DFT results

DFT-r2SCAN gives orthorhombic BaSi2 (Pnma) (-1% uniaxial strain along [010]) a lowest ω_opt(Γ) (< 0 if imaginary) of 54.67 1/cm.

RPA@r2SCAN predicts that MgO6SiY2 (I4/m) has a formation energy of -3.46 eV atom⁻¹.

DFT-PBEsol gives B2 CoTi (Pm-3m) a near-Fermi-level density of states (DOS, window half-width ≈ 0.4 eV) of 1.138 states/eV per atom, a spin polarisation of the electronic states near the Fermi level of 12.67 % and a highest spin magnetic moment among all atomic sites of 0.786 μB.

DFT-PBEsol gives τ-AlMn (uniaxial strain ε = -1% along [100]) a lowest ω_opt(Γ) (< 0 if imaginary) of 295.0 1/cm.